DFT results

Compound, Case, Functional, Remark, Result
a-HfO2 slab with 6.7 surface OH per nm², "reaction O-H* + HfCp(NMe2)3 → O-Hf(C5H5)(NMe2)2* + HNMe2 (HfCp(NMe2)3 = (cyclopentadienyl)tris(dimethylamido)hafnium), 10 Pa gas pressure, 1.19 nm² cell", transition-state theory on HSE06-D3(BJ)//r²SCAN+rVV10, r2SCAN+rVV10 missed its lab check on sticking probabilities; a lower path may exist; includes a rearrangement of the surface; one patch of a glass that a learned potential made, log10 of the forward rate constant from the adsorbed state (s⁻¹) at 250 °C 12.7
exchange reaction MoO2F2(g) + SiH2Cl2(g) → MoH(O)2F(g) + SiHCl2F(g), -, transition-state theory with Eckart tunneling on ωB97M-V//ωB97X-D3(BJ), not checked against measurements, log10(k∞/cm³ molecule⁻¹ s⁻¹) at 100 °C -24.7; log10(k∞/cm³ molecule⁻¹ s⁻¹) at 200 °C -22.6; log10(k∞/cm³ molecule⁻¹ s⁻¹) at 300 °C -21.3; log10(k∞/cm³ molecule⁻¹ s⁻¹) at 400 °C -20.3
perovskite CaTiO3 with 3 Zr for Ti in 8 formula units, "one quasi-random cell, stress-free, space group P1, pseudocubic axes a ≤ b ≤ c, single domain at 0 K and fixed strain", GGA-PBEsol, "the same calculation in r2SCAN+rVV10 missed its lab check; the field probably drives it into or near another form; the cell is polar, so this may be a frozen ferroelectric's response; r2SCAN+rVV10 overestimates undoped CaTiO3's permittivity", "dielectric constant along a between fields of ±1 MV/cm 98.7; electric-field-induced polarisation at 1 MV/cm along the stiffer of the ±a directions 6.07 μC cm⁻²; stored energy density ∫E dP from 0 to 1 MV/cm along a, in the stiffer sense 2.89 J/cm³; polarization change ΔP along a under 1 MV/cm applied in the dielectrically softer sense 11.24 μC cm⁻²; Wst (1 MV/cm, E ∥ a, softer sense) 5.79 J/cm³"
pseudomorphic Al0.25Ga0.75N on GaN(0001), Ga atom (bonded to 4 N at 1.95 to 1.96 Å; 6.2 Å into the GaN from the interface at the Ga face (0001) of GaN) in a stack, HSE, one small model of the interface; the alloy is an ordered stand-in, net charge on Ga from ground-state IAO population analysis 0.85 e